Simulation summary

bare Ge(100), with buckled dimers (p(2×2)), surface Ge atom (bonded to 3 Ge, and to C of the adsorbate; 0.4 Å below the adsorbate-free surface's top heavy atom) beside the adsorbed product of the step AlMe2(OiPr) → AlMe(OiPr)* + Me*, coverage 0.78 per nm²
functional: r²SCAN+rVV10
remark: the product may have lower forms
smallest bond length d(Ge–Ge): 2.45 Å
longest Ge-Ge bond distance: 2.51 Å
surface–adsorbate Ge–C bond length: 1.97 Å